{"compound": "Hf2N", "space_group": "Pnnm", "method": "r2SCAN+SOC", "energy of formation [eV per atom]": -1.36}
{"compound": "Ga2Al3P3As2", "space_group": "R3m", "method": "DFT-PBEsol", "energy of formation [eV per atom]": -0.45}
{"compound": "LuRhF6", "space_group": "R-3", "method": "rev-vdW-DF2", "energy of formation [eV per atom]": -2.78}
{"compound": "SrCaAg2", "space_group": "P4/mmm", "method": "DFT-PBEsol", "energy of formation [eV per atom]": -0.26}
{"compound": "Ag4C2SO5", "space_group": "Pm", "method": "DFT-r2SCAN", "energy of formation [eV per atom]": -0.71}
{"compound": "Ca4CuZn", "space_group": "P4/mmm", "method": "DFT-PBEsol", "energy of formation [eV per atom]": -0.08}
{"compound": "MgHfAsP", "space_group": "P2/m", "method": "optB88-vdW", "remark": "doubtful: it includes the strain energy of another functional's geometry", "energy of formation [eV per atom]": -0.89}
{"compound": "Ru4PdSi5", "space_group": "P4/mmm", "method": "PET-MAD-S 1.6 (machine-learned potential)", "energy of formation [eV per atom]": -0.55}